Calculated properties

product complex of the gas-phase reaction HfCp2Cl2 + SiH(NH2)3 → HfHCpCl2 + Si(NH2)3(cyclo[CHCHCHCHCH]), singlet; second reactant: a molecular model of a hydride on nitride; surface modeled: silicon nitride by ωB97X-D3(BJ) → d(Si–C) for the bond formed by the reaction 1.89 Å, Mayer bond order for the silicon–carbon bond established in the course of the reaction 0.96
overall reaction TiBr$_4$(g) + 6 SiH$_4$(g) = TiSi$_2$(s) + 4 SiH$_3$Br(g) + 6 H$_2$(g) by RPBE//rev-vdW-DF2 (remark: this method missed its lab check, putting depositions too far uphill) → ZPE-uncorrected reaction energy (electronic energies only) 0.48 eV, Gibbs free energy change at 200 °C for gaseous reactants and products each at 1 bar -1.22 eV, Gibbs free energy change at 300 °C for gaseous reactants and products each at 1 bar -1.54 eV, Gibbs free energy change at 400 °C for gaseous reactants and products each at 1 bar -1.88 eV
vacuum-separated ZrO$_2$ (100) slab containing 6 cation planes and constructed from the antipolar orthorhombic structure (space group Pbca), indexed on a 10.1 × 5.3 × 5.1 Å cell, at +3% biaxial strain, bare by r2SCAN+rVV10 (remark: not checked against measurements) → σ$_{xx}$ of the identically strained bulk (x ∥ 5.24 Å in-plane lattice vector, tensile > 0) 10.77 GPa, in-plane normal stress of the equally strained bulk transverse to the 5.24 Å lattice vector (positive in tension) 11.70 GPa, σ$_{12}$ magnitude for bulk material strained to match the film (axis 1 along the 5.24 Å cell edge, axis 2 in-plane) 0.00 GPa
bixbyite In$_2$O$_3$, Ga$_{\mathrm{In}}$ center, S6-symmetric In site, charge +2, no free-carrier scattering, 1e20 defects/cm³ by PBEsol (partly with r2SCAN force constants) + T-matrix and Boltzmann transport (remark: the same calculation in r2SCAN missed its lab check on dopants that give free carriers; the defect's scattering is probably a little low; rough, as an atom is too loosely held to be harmonic) → average phonon-defect scattering rate at 0.5 THz due to force-constant changes only 0.22 ns⁻¹, average phonon-defect scattering rate at 1 THz due to force-constant changes only 4.2 ns⁻¹, average phonon-defect scattering rate at 1.5 THz due to force-constant changes only 33 ns⁻¹, average phonon-defect scattering rate at 2 THz due to force-constant changes only 100 ns⁻¹, average phonon-defect scattering rate at 3 THz due to force-constant changes only 130 ns⁻¹, average phonon-defect scattering rate at 4 THz due to force-constant changes only 100 ns⁻¹